Computed values

Measurements on HgS (phase not stated) find a formation enthalpy of -0.302 eV/atom (298 K). wurtzite HgS (P63mc, no. 186) was studied in GGA-PBEsol, where its enthalpy of formation equals -0.18 eV per atom. Ni2SbTe (P-6m2, no. 187) was studied in r²SCAN, where its enthalpy of formation equals -0.20 eV per atom. Within r²SCAN+rVV10, RbInTe2 (I4/mcm, no. 140) is found to have an enthalpy of formation of -0.90 eV per atom. V5Mn4Os (P4/mmm, no. 123) was studied in r²SCAN, where its enthalpy of formation equals -0.25 eV per atom.